Calculated properties

* Si27PC4 (P1), far pair: MACE-MPA-0 (machine-learned potential) (remark: doubtful: the cells may differ in a second way, such as a distortion that only some of them made, so their differences needn't come from the stated change) pair interaction energy (negative = attractive) 1.338 eV
* In4Ga4Te7I (Cm), close pair: hybrid DFT (HSE06) (remark: doubtful: it includes the strain energy of another functional's geometry) pair interaction energy (negative = attractive) 0.281 eV
* Hg2B23P10As10Sb5 (P1), close pair: hybrid DFT (HSE06) (remark: doubtful: it includes the strain energy of another functional's geometry) pair interaction energy (negative = attractive) -2.107 eV
* TaMo11Ir4 (P1), middle pair: r²SCAN+rVV10 (remark: doubtful: it includes the strain energy of another functional's geometry) pair interaction energy (negative = attractive) -0.004 eV
* Ta4CdRh11 (Amm2), close pair: hybrid DFT (HSE06) (remark: doubtful: it includes the strain energy of another functional's geometry) pair interaction energy (negative = attractive) -0.235 eV
* Zn4NiP7 (P1), middle pair: PET-OMat-S (machine-learned potential) pair interaction energy (negative = attractive) -0.287 eV
* K8BC7 (P1), middle pair: r²SCAN+rVV10 (remark: doubtful: it includes the strain energy of another functional's geometry) pair interaction energy (negative = attractive) -0.005 eV
* Au2Ag2GaSn7 (P1), middle pair: rev-vdW-DF2 (remark: doubtful: it includes the strain energy of another functional's geometry) pair interaction energy (negative = attractive) -0.031 eV